1. BaCaSi$_{4}$ (No. 20): DFT-PBE (remark: doubtful: it includes the strain energy of another functional's geometry) energy of formation -0.4 eV per atom
2. (010) Cd$_{5}$SeTe$_{4}$ surface (No. 160), 4.6 Å thick layer: SevenNet-0 (machine-learned potential) surface energy 0.1 J/m²